Task: estimate the DFT-r2SCAN result for a single N atom inserted into amorphous Mo₂C (single periodic cell, energetically preferred site, surrounded by Mo at 1.98, 2.00, 2.10, 2.11, 2.20 Å, static energies without ZPE) (remark: not checked against measurements; a learned potential made the glass).
Answer: solution energy E_s per dissolved atom at the energetically preferred site, from N₂ gas -1.13 eV

Q: What does HISS give for the V(O)–C(O) pair in alpha-quartz SiO₂ (M_tot = 1 μ_B at q = +3, M_tot = 0 μ_B at q = +2, metastable state at q = +2) (remark: one charge is never the lowest (negative U); a lower electronic state was found; the pair isn't bound at some charges; an unsure charge correction; one vibration describes it poorly; such barriers missed their lab check, and real ones can be far lower)?
A: The Marcus barrier height for electron trapping at the defect with charge +3 is 1.36 eV, the classical barrier for hole capture at charge state +2 (configuration-coordinate diagram) is 0.10 eV and the E_b (Marcus), hole capture, q = +2 is 0.04 eV.

Task: estimate the rev-vdW-DF2 result for a bilayer of GaSe-type Ga2SSe (Se-Ga-Ga-S from the bottom) on GaSe midway between AbbA BaaB and AbbA CbbC stacking (stacking notation starts at the bottom, capitals mark anions, common in-plane lattice imposed on the layers) (remark: not checked against measurements).
Answer: electrostatic potential jump from the vacuum below to the vacuum above -265.0 mV

Task: estimate the DFT-r2SCAN result for S at a vacancy trap on the W sublattice of cubic WN [Pm3̄m] (S surrounded by 3 W and 3 N, with matrix N pushed off the regular sites) (remark: not checked against measurements; the lowest interstitial has a host atom off its site, which may take a high barrier to reach; in the undisturbed crystal it would dissolve less, bind to vacancies more strongly and perhaps move faster).
Answer: binding energy of interstitial sulfur to the vacancy excluding ZPE (positive for attraction) 3.57 eV and ZPE-corrected binding energy of interstitial sulfur to the vacancy (positive for attraction) 3.58 eV

Task: estimate the r²SCAN on HSE06 geometries result for Cd(Hf) in m-HfO₂ (charge -1, spin 1/2, about C1 symmetry, nucleus: Hf with 7 O at 2.08 to 2.16 Å, 2.08 Å from the atom with the most spin) (remark: this charge is never the stable one).
Answer: net spin within the atom's Voronoi cell -0.015 electrons

Q: What does RPBE//rev-vdW-DF2 give for decomposition of Si₃H₈* to SiH₃SiH₂* + SiH₃* on t-WSi₂(112) with Si termination and a precoverage of 4.8 CH₃/nm² (slab cell with a surface area of 1.24 nm²) (remark: not checked against measurements; the layer rearranges into a higher form than its reference, and a lower one may exist)?
A: The reaction energy for separately adsorbed reactants and products is 1.79 eV.

Q: What does rev-vdW-DF2 give for NiCl₂ on Al/Ni-terminated NiAl(110) with 22.4 preadsorbed Ni atoms per nm² (slab cell with a surface area of 0.94 nm²) (remark: the surface itself rearranges; the layer rearranges into a higher form than its reference, and a lower one may exist; an adsorbed state may be short-lived)?
A: The total net Bader charge summed over the adsorbate atoms is -0.60 e, the ΔWF on adsorption is 0.06 eV and the upper end of the adsorbate's harmonic vibrational spectrum is 291 1/cm.

Q: What does r²SCAN+rVV10 give for the reaction PH2C(CH3)3(g) → PHC(CH3)3* + H* (dissociative adsorption; PHC(CH3)3 goes to the In atom and H to the As atom) at two bonded surface atoms (bare In and bare As) on clean InAs(110) (1.57 nm² cell) (remark: this method missed its lab check on barriers)?
A: The activation barrier relative to the adsorbed state is 1.49 eV, the apparent activation energy (TS relative to the separated reactants) is 0.39 eV and the activation energy for the back reaction is 0.93 eV.

Q: What does DFT-r2SCAN give for an In atom (bonded to 6 O; 3.78 Å from the defect) at interstitial H (charge -1; as H on metal; nearest metals In at 1.8 Å, In at 1.9 Å, In at 2.9 Å, In at 3.0 Å and Ga at 3.7 Å) in a-In-Ga-O (cation ratio In:Ga = 2:1) (remark: such values missed their lab check, which had only other elements; a learned potential made the glass; usually not the lowest form at this charge)?
A: The quadrupole coupling constant C_Q of ¹¹⁵In is -148 MHz and the EFG asymmetry parameter η is 0.66.

Task: estimate the ωB97X-D3(BJ) result for the gas-phase protonolysis TS for MoI₄ + HN(CH₃)₂ → Mo(N(CH₃)₂)I3 + HI (on the triplet potential energy surface).
Answer: bond-breaking Mo···I distance 4.28 Å, MBO of the breaking Mo–I bond 0.08, bond-breaking H···N distance 1.36 Å, MBO of the breaking H–N bond 0.28, Mo···N separation in the nascent bond 1.96 Å and Mayer bond order between the bond-forming Mo and N atoms 0.86

Task: estimate the DFT-r2SCAN result for a Ga atom (bonded to 6 O; to 5 O without the defect; 3.89 Å from the defect) at an O vacancy holding one H (charge -1; as H on metal; the missing O was bonded to 2 In and 2 Ga; nearest metals Ga at 1.8 Å, In at 2.4 Å, Ga at 2.5 Å, In at 3.1 Å and In at 3.3 Å) in amorphous phase of In-Ga-Zn-O with 2:3:1 cation stoichiometry (remark: such values missed their lab check; a learned potential made the glass; it may ionize in a larger cell; metals trap two of the electrons, and in HSE06 such forms are almost never as stable as charge +1).
Answer: C_Q (e²qQ/h) of ⁷¹Ga 10.7 MHz and EFG asymmetry parameter η 0.27

Q: What does ωB97M-V//r²SCAN+rVV10 give for the reaction Ti* + 4 F* + HI(g) → Ti vacancy + TiF3I(g) + HF(g) at a top Ti atom (originally bonded to 4 O and 2 F) on anatase TiO₂(101) fluorinated to 10.3 F per nm² (1.16 nm² slab cell) (remark: r2SCAN+rVV10 missed its lab check on which materials etch)?
A: The overall reaction energy, normalised to the number of atoms removed is 3.97 eV.

Q: What does TASK on r²SCAN geometries give for Al-doped α-Ga₂O₃ (R-3c) with 3.12% of the Ga sites substituted (1.3×10²¹ cm⁻³) (neutral dopants on a regular lattice, r2SCAN cell of the dopant-free crystal, SOC off) (remark: not checked against measurements)?
A: The electron–dopant coupling strength (RMS matrix element × cell volume, Δk = 0.70 Å⁻¹, 1.31 eV from the CB edge) is 31 eV Å³.

Task: estimate the r²SCAN ΔSCF result for a Ti atom (bonded to 5 N at 2.04 to 2.33 Å, 1 O at 2.12 Å and 1 Cl at 2.48 Å; bonded to the added Cl; in the electrode's outer plane) at interstitial Cl (2.3 Å into the monoclinic ZrO2(010) from the electrode's outer plane) in a stack of O-enriched TiN(001)/monoclinic ZrO₂(010)/TiN(001) heterostructure (O excess of 5.5 nm⁻²) (remark: atoms' shifts narrowly missed their lab check; one small model of the interface).
Answer: Ti 2p3/2 core-electron binding energy (CEBE) from the Fermi level, with one-line calibration to experiment 455.98 eV and ΔBE of Ti 2p (reference: mean line inside the electrode, defect absent) 0.93 eV

Q: What does DFT-r2SCAN give for interstitial H near the interface of SiO2 on GaN(1-100) (1.3 Å into the GaN from interface 2, bonded to 1 N at charge +1, bonded to 3 Ga at charge -1, Fermi level at the VBM of GaN, against H2 molecules) (remark: one site in one model; its depth differs with its charge; not checked against measurements)?
A: The defect formation energy in charge state -1 is 4.33 eV.

Q: What does DFT-r2SCAN give for an In atom (bonded to 5 O; to 6 O without the defect; 2.55 Å from the defect) at an O vacancy with one H 3.9 Å away (charge -1; as H on metal; the missing O was bonded to 1 In and 3 Zn; the metals nearest to the vacant site are In at 1.7 Å, Zn at 1.8 Å, In at 2.4 Å, In at 2.5 Å and Zn at 3.2 Å) in a-In-Zn-O (cation ratio In:Zn = 1:2) (remark: not checked against measurements; a learned potential made the glass; it may ionize in a larger cell; metals trap two of the electrons, and in HSE06 such forms are almost never as stable as charge +1; includes a lasting rearrangement of the glass; without the cell's charged background, about 0.2 eV higher per unit of positive charge; with the core hole its sign may differ)?
A: The initial-state In 1s binding energy relative to the average for indium in the defect-free film is 0.69 eV and the initial-state ΔBE(In 1s) vs. the same atom without the defect is 0.25 eV.

Q: What does LAK on r²SCAN geometries give for a Ga atom (bonded to 4 O at 1.84 to 1.89 Å) (the higher in coupling of 2 such) in a-In-Ga-O (cation ratio In:Ga = 1:2) (pristine, quenched model 4) (remark: such values missed their lab check; a learned potential made the glass)?
A: The C_Q (e²qQ/h) of ⁷¹Ga is 22.8 MHz.

Task: estimate the CCSD(T)//ωB97X-D3(BJ) result for the gas-phase oxidative addition Rh(C2H4)Cp + PH3 → RhH(C2H4)(PH2)Cp (remark: the same calculation in ωB97M-V missed its lab check on transition metals' reaction enthalpies).
Answer: enthalpy change from reactants to products at 298 K -137.3 kJ mol⁻¹

Q: What does LAK on r²SCAN geometries give for an O atom (bonded to 3 In and 1 Ga; 3.97 Å from the defect) at interstitial H (charge -1; as a hydroxyl; nearest metals Ga at 2.3 Å, Zn at 2.6 Å, In at 2.7 Å, Ga at 2.7 Å and Ga at 3.0 Å) in amorphous phase of In-Ga-Zn-O with 3:2:1 cation stoichiometry (remark: such values missed their lab check; a learned potential made the glass; it may ionize in a larger cell; metals trap two of the electrons, and in HSE06 such forms are almost never as stable as charge +1)?
A: The ¹⁷O quadrupole coupling constant (C_Q) is 2.74 MHz.

Q: What does DFT-r2SCAN give for an O atom (bonded to 3 Zn; to 1 In and 3 Zn without the defect; 3.41 Å from the defect) at interstitial H (charge -1; as a hydroxyl; nearest metals In at 2.2 Å, Zn at 2.3 Å, Zn at 2.3 Å, Zn at 2.5 Å and Zn at 2.8 Å) in a-In-Zn-O (cation ratio In:Zn = 1:1) (remark: such values missed their lab check; a learned potential made the glass; it may ionize in a larger cell; metals trap two of the electrons, and in HSE06 such forms are almost never as stable as charge +1)?
A: The ¹⁷O quadrupole coupling constant (C_Q) is 5.06 MHz and the EFG asymmetry parameter η is 0.78.

Q: What does DFT-r2SCAN give for an In atom (bonded to 5 O; 3.51 Å from the defect) at an O vacancy with one H 3.9 Å away (charge +1; as H on metal; the missing O was bonded to 1 In and 3 Zn; the metals nearest to the vacant site are Zn at 2.0 Å, Zn at 2.1 Å, Zn at 2.4 Å, In at 2.5 Å and In at 3.0 Å) in amorphous phase of In-Ga-Zn-O with 3:1:1 cation stoichiometry (remark: such values missed their lab check, which had only other elements; a learned potential made the glass; the sign means little, as η is near 1)?
A: The quadrupole coupling constant C_Q of ¹¹⁵In is 150 MHz and the EFG asymmetry parameter η is 0.93.

Task: estimate the DD-r²SCAN result for Rh(In) in c-In₂O₃ (In site type: 6 × O at mean 2.18 Å, spin polarization 1 μB at q = +1 and 0 μB at q = 0) (remark: the host also self-traps holes; such barriers missed their lab check, and real ones can be far lower).
Answer: classical barrier for hole capture at charge state 0 (configuration-coordinate diagram) 0.57 eV and E_b (Marcus), hole capture, q = 0 0.44 eV

Task: estimate the DFT-PBEsol result for perovskite KTaO3 with 1 Na for K in 8 formula units (stress-free, space group Pm-3m, pseudocubic axes a ≤ b ≤ c, single domain at 0 K and fixed strain) (remark: the same calculation in r2SCAN+rVV10 missed its lab check; the soft mode is very sensitive to the pseudopotentials).
Answer: orientationally averaged static dielectric constant 350, static k-value in the a direction 350, b-axis static dielectric constant 350 and ε_c(0) 350

Q: What does r²SCAN on r²SCAN+rVV10 geometries give for a free-standing (101) film of 5 cation layers cut from tetragonal (P42/nmc) Hf0.5Zr0.5O2 (indexed on a 3.6 × 3.6 × 5.2 Å cell, Hf and Zr in alternate planes, with 1 HF taken up on each face per 45 Å² cell) (remark: not checked against measurements; the bare film is only metastable)?
A: The E_ads per HF on the clean slab (negative if exothermic) is -2.344 eV.

Task: estimate the DFT-r2SCAN result for an O atom (bonded to 2 Ga and 1 Zn; 2.90 Å from the defect) at an O vacancy (charge +2; the missing O was bonded to 2 Ga and 1 Zn; nearest metals Ga at 2.1 Å, Zn at 2.1 Å, Ga at 2.5 Å, Zn at 2.8 Å and Ga at 3.1 Å) in a-Ga-Zn-O (cation ratio Ga:Zn = 2:1) (remark: not checked against measurements; a learned potential made the glass; includes a lasting rearrangement of the glass; without the cell's charged background, about 0.2 eV higher per unit of positive charge; with the core hole its sign may differ).
Answer: initial-state O 1s binding energy relative to the average for oxygen in the defect-free film -0.20 eV and initial-state ΔBE(O 1s) vs. the same atom without the defect 0.14 eV

Q: What does r²SCAN on HSE06 geometries give for the P(Si)–B(Si) pair in hafnon (HfSiO₄) (charge -1, spin 1/2, about C1 symmetry, nucleus: O with 1 P at 1.60 Å and 2 Hf at 2.21 to 2.27 Å, 1.6 Å from the atom with the most spin) (remark: this charge is never the stable one; in a test radical the isotropic part was over 25% off the all-electron value)?
A: The a_iso(¹⁷O) is -22.3 MHz and the anisotropic part b of the ¹⁷O hyperfine interaction (A∥ = a_iso + 2b) is -4.36 MHz.

Q: What does HSE06 ΔSCF on r²SCAN+rVV10 geometries give for an O atom (in C5H7O2; bonded to C, and to Si of the surface; one of 2 alike) of reacted acetylacetone (enol) (split into C5H7O2 (on Si) and H (on Si)) on bare silicon (111) in the adatom and rest-atom (2×2) reconstruction (areal coverage of 0.65 per square nanometer) (remark: not checked against measurements; the real surface's full reconstruction is left out; other products may be lower; less sure, as electrons probably drifted into a level that the hole pulls down)?
A: The ΔBE(O 1s) relative to gas-phase acacH (O bonded to C) is 0.53 eV.

Q: What does DFT-PBEsol give for chromium at the coincidence-lattice interface of molybdenum (110) with the (0001) face of β-phase Si₃N₄ (area per solute 1.05 nm², supercell with 15:2 surface cells, rotation angle 19.5°, in-plane strains in Si₃N₄ of 3.6% and 1.5%) (remark: the same calculation in r2SCAN missed its lab check; an idealized interface, with no sites tried inside the Si3N4; the fracture surfaces are metastable)?
A: The Rice-Wang change in work of separation per solute atom, solute on the Mo fracture surface (negative if embrittling) is 0.47 eV.

Task: estimate the PBEsol on HSE06 geometries result for the Fe(Ga)–Al(Ga) pair in monoclinic Ga₂O₃ (charge 0, spin 5/2, on the Ga site with 6 O at a mean 2.00 Å and the Ga site with 6 O at a mean 2.00 Å, about C1 symmetry, nucleus: O with 1 Ga at 1.84 Å, 1 Al at 1.89 Å and 1 Fe at 1.96 Å, 1.96 Å from the atom with the most spin).
Answer: a_iso(¹⁷O) -12.6 MHz, anisotropic part b of the ¹⁷O hyperfine interaction (A∥ = a_iso + 2b) -2.18 MHz, nuclear quadrupole coupling constant of ¹⁷O 3.45 MHz and net spin within the atom's Voronoi cell 0.182 electrons

Q: What does LAK on r²SCAN geometries give for an O atom (bonded to 1 Ga and 3 Zn; 2.80 Å from the defect) at an O vacancy holding one H (charge +1; as H on metal; the missing O was bonded to 1 Ga and 3 Zn; nearest metals Zn at 1.6 Å, Ga at 2.3 Å, Zn at 2.5 Å, Ga at 3.0 Å and Zn at 3.2 Å) in amorphous phase of In-Ga-Zn-O with 1:3:6 cation stoichiometry (remark: such values missed their lab check; a learned potential made the glass)?
A: The ¹⁷O quadrupole coupling constant (C_Q) is 1.75 MHz.

Q: What does DFT-r2SCAN give for the B(Ga)–As(N) pair in wurtzite GaN [P6₃mc] (charge 0, Cs symmetry, local vibrational mode: the 4th highest of 5, in a phonon gap) (remark: its lab check passed, but had no case like this)?
A: The Δω_harm (¹¹B→¹⁰B at defect B) is 4.6 1/cm.

Task: estimate the rev-vdW-DF2 result for F absorbed interstitially just under the (111) surface of Mo (3 F* per cell, areal density 5.8 nm⁻², weakest-binding one moved to its minimum-energy site in the first 2.15 Å under the surface, other F* staying adsorbed).
Answer: ν_min(F) (lowest of 3 modes, fixed host) 162 1/cm, middle of the three vibrational frequencies of F (host atoms fixed) 346 1/cm and wavenumber ν̃ of the highest of three localised fluorine vibrations in a static lattice 525 1/cm